Calculated properties

OFR2 gives Mg2VO4 [C2/m] an enthalpy of formation of -2.6 eV per atom.
DFT-r2SCAN predicts that B19 TiPt [Pmma] has an enthalpy of formation of -1.0 eV per atom.
DFT-r2SCAN predicts that Mo2RuNi [Cmmm] has an enthalpy of formation of 0.1 eV per atom.
DFT-r2SCAN predicts that LuSH [P-6m2] has an enthalpy of formation of -1.7 eV per atom.
Measurements on AlYO3 (perovskite, Pnma) find a formation enthalpy of -1813.4 kJ/mol, or -3.7589 eV/atom (298 K). N12 gives AlYO3 [P21/m] (remark: doubtful: it includes the strain energy of another functional's geometry) an enthalpy of formation of -2.8 eV per atom.
GAM gives Hf5ZrGa3N3 [Cm] an enthalpy of formation of -0.8 eV per atom.
DFT-PBEsol predicts that La6CuAuGa4 [I4/mmm] has an enthalpy of formation of -0.5 eV per atom.
DFT (LDA) predicts that MgSc3O [Pm-3m] has an enthalpy of formation of -1.4 eV per atom.
DFT-HSE06 gives Sc2ZnHfO6 [R3] an enthalpy of formation of -3.3 eV per atom.
BEEF-vdW gives KAu2P2 [I4/mmm] an enthalpy of formation of -0.1 eV per atom.
MS2 predicts that CaNiCuSi2 [I-4m2] (remark: doubtful: it includes the strain energy of another functional's geometry) has an enthalpy of formation of -0.4 eV per atom.
vdW-DF3-opt1 gives ordered Mg0.5Zn0.5Te [R3m] (remark: doubtful: it includes the strain energy of another functional's geometry) an enthalpy of formation of -0.6 eV per atom.
DFT-r2SCAN gives PdInSb [P3m1] an enthalpy of formation of -0.2 eV per atom.
DFT (LDA) gives BaBi2S3O3 [Cm] an enthalpy of formation of -1.1 eV per atom.
SOGGA11 predicts that YRhBC [P4/nmm] has an enthalpy of formation of -0.7 eV per atom.
DFT-r2SCAN predicts that Co2PdAl3 [P-3m1] has an enthalpy of formation of -0.7 eV per atom.
PET-OMAD-S (machine-learned potential) predicts that CaAg2Cu4 [I4/mmm] has an enthalpy of formation of 0.0 eV per atom.
RPA@r2SCAN gives ordered Ta1.5Nb0.5W [P4/mmm] an enthalpy of formation of -0.1 eV per atom.
DFT-HSE06 predicts that InScB2Sb4 [I-42m] (remark: doubtful: it includes the strain energy of another functional's geometry) has an enthalpy of formation of 0.2 eV per atom.
PET-MAD-S 1.6 (machine-learned potential) predicts that RuPdGa2 [P4/mmm] has an enthalpy of formation of -0.5 eV per atom.
When AgGaSe2 (I-42d) is measured, the formation enthalpy is -239.4 kJ/mol (298 K, EMF). DFT-HSE06 predicts that silver gallium diselenide (AgGaSe2) [P-4m2] (remark: doubtful: it includes the strain energy of another functional's geometry) has an enthalpy of formation of -0.5 eV per atom.
DFT (LDA) gives Ga5Al2NAs6 [R3m] (remark: doubtful: it includes the strain energy of another functional's geometry) an enthalpy of formation of -0.3 eV per atom.
DFT-HSE06 gives Ta4NiIr7 [C2/m] an enthalpy of formation of -0.7 eV per atom.
TPSS predicts that SrZn2Y [Fm-3m] has an enthalpy of formation of -0.2 eV per atom.
DFT-HSE06 predicts that Na2CdSnS3Se [Cm] has an enthalpy of formation of -0.9 eV per atom.
DFT (LDA) gives HfZr2Se3S3 [P1] (remark: doubtful: it includes the strain energy of another functional's geometry) an enthalpy of formation of -1.5 eV per atom.
PET-MAD-S 1.6+D3(BJ) (machine-learned potential) predicts that ZnCdTe2 [Cm] has an enthalpy of formation of -0.5 eV per atom.
DFT-r2SCAN predicts that Al3NAs2 [I-4m2] has an enthalpy of formation of -0.6 eV per atom.
DFT-r2SCAN predicts that CoNi2AgAl4 [P4/mmm] has an enthalpy of formation of -0.4 eV per atom.
vdW-DF3-opt2 gives SrAu [R-3m] an enthalpy of formation of -0.6 eV per atom.
r2SCAN+D3(BJ)-ATM gives Cs2SeF2Cl4 [I4/mmm] an enthalpy of formation of -1.7 eV per atom.
DFT-r2SCAN predicts that Sr2IrO3 [Immm] has an enthalpy of formation of -2.2 eV per atom.